{"compound": "Ta6VW", "space_group": "I4/mmm", "method": "r²SCAN", "11 component of the elastic stiffness tensor in Voigt notation [GPa]": 318, "12 component of the elastic stiffness tensor in Voigt notation [GPa]": 155, "13 component of the elastic stiffness tensor in Voigt notation [GPa]": 149, "33 component of the elastic stiffness tensor in Voigt notation [GPa]": 292, "44 component of the elastic stiffness tensor in Voigt notation [GPa]": 82.3, "66 component of the elastic stiffness tensor in Voigt notation [GPa]": 64.5}
{"compound": "Sc8Sn", "space_group": "I4/mmm", "method": "r²SCAN", "shortest Sc–Sc distance [Å]": 3.15, "Sc–Sn nearest-neighbor distance [Å]": 3.16}
{"compound": "RbGaUBr6", "space_group": "P-31c", "method": "r2SCAN+U", "average Rb Bader charge [e]": 0.88, "average Ga Bader charge [e]": 0.71, "average U Bader charge [e]": 2.26, "average Br Bader charge [e]": -0.64}
{"compound": "Rh2PdPt", "space_group": "P4mm", "method": "r²SCAN", "bulk modulus K [GPa]": 250}
{"compound": "In2PaCl6", "space_group": "P2_1/c", "method": "r2SCAN+rVV10", "average In Bader charge [e]": 0.82, "average Pa Bader charge [e]": 2.47, "average Cl Bader charge [e]": -0.68}
{"compound": "Sr4ZnIn2", "space_group": "R-3m", "method": "r²SCAN", "net magnetic moment μ [μ_B/atom]": 0.20}
{"compound": "YRu2Ga2B", "space_group": "P4/mmm", "method": "r²SCAN", "Vzz(Ga) [×10²¹ V/m²]": -2.08, "Ga quadrupolar asymmetry parameter ηQ": 0.00, "size of the Ga NMR quadrupolar coupling CQ [MHz]": 8.61, "highest Ga NQR frequency [MHz]": 4.31, "Vzz(B) [×10²¹ V/m²]": 1.59, "B quadrupolar asymmetry parameter ηQ": 0.00}
{"compound": "NbCoIrAl", "space_group": "F-43m", "method": "r²SCAN", "unscreened plasma frequency [eV]": 0.57, "Fermi velocity vF (rms) [×10⁵ m/s]": 2.11, "product of resistivity and mean free path [×10⁻¹⁶ Ω m²]": 393, "transport spin polarization [%]": 96}
{"compound": "Ca2Ni3AgSb4", "space_group": "P-4m2", "method": "r²SCAN", "number of 5p electrons per antimony atom in filled states": 4.0, "centre of gravity of the occupied Sb 5p states with respect to the Fermi energy [eV]": -3.52}
{"compound": "HgZn2Te3", "space_group": "Cc", "method": "r²SCAN", "r2SCAN band gap without spin-orbit coupling [eV]": 1.00}
{"compound": "Y7C3OI6", "space_group": "Pmma", "method": "r2SCAN+rVV10", "atomic volume [A^3/atom]": 27.5}
{"compound": "Rb2CeScS4", "space_group": "P2/m", "method": "r2SCAN+rVV10", "computed E_gap [eV]": 0.35}
{"compound": "La2Ni15Au2", "space_group": "R-3m", "method": "r2SCAN + spin-orbit coupling", "magnetic anisotropy constant K [MJ/m³]": 0.64, "magnetocrystalline energy [meV per magnetic atom]": 0.068, "magnetocrystalline anisotropy field μ₀H_A [T]": 5.1, "magnetic hardness parameter": 2.87, "theoretical (BH)_max [kJ/m³]": 19, "total spin magnetisation (μ₀M_spin) [T]": 0.31}
{"compound": "Zr4InC2Se", "space_group": "P-6m2", "method": "r²SCAN", "average Zr Bader charge [e]": 1.68, "average In Bader charge [e]": -0.96, "average C Bader charge [e]": -2.24, "average Se Bader charge [e]": -1.30}
{"compound": "Mn2I3Br3", "space_group": "Pm", "method": "r2SCAN+U+rVV10", "m(Mn) [μ_B]": 4.42}
{"compound": "CuInTiSe2S", "space_group": "Cmcm", "method": "r²SCAN", "44 component of the elastic stiffness tensor in Voigt notation [GPa]": 18.2, "55 component of the elastic stiffness tensor in Voigt notation [GPa]": 31.2, "66 component of the elastic stiffness tensor in Voigt notation [GPa]": 25.2}